When MnNbN in P4/nmm, tetragonal is calculated with the RPA on the rivals' mixture (on r²SCAN's orbitals), the energy relative to the competing phase assemblage in the random-phase approximation is 77 meV per atom.
We ran the RPA on the rivals' mixture (on r²SCAN's orbitals) on TeS5 in C2, monoclinic and found that its energy relative to the competing phase assemblage in the random-phase approximation is 51 meV per atom.
When ZnSeF6 in R-3 is calculated with the RPA on the rivals' mixture (on r²SCAN's orbitals), the energy relative to the competing phase assemblage in the random-phase approximation is 20 meV per atom.
We ran the RPA on the rivals' mixture (on r²SCAN's orbitals) on Na2Rh2Ga2B in I4/mmm, tetragonal and found that its energy relative to the competing phase assemblage in the random-phase approximation is 167 meV per atom.
We ran the RPA on the rivals' mixture (on r²SCAN's orbitals) on NaLuGe in Pnma, orthorhombic and found that its energy relative to the competing phase assemblage in the random-phase approximation is 66 meV per atom.
When LiSi3N4 in Cmc2_1, orthorhombic is calculated with the RPA on the rivals' mixture (on r²SCAN's orbitals), the energy relative to the competing phase assemblage in the random-phase approximation is 58 meV per atom.
We ran the RPA on the rivals' mixture (on r²SCAN's orbitals) on ordered W0.5Mo0.5S4 in P1, triclinic and found that its energy relative to the competing phase assemblage in the random-phase approximation is 38 meV per atom.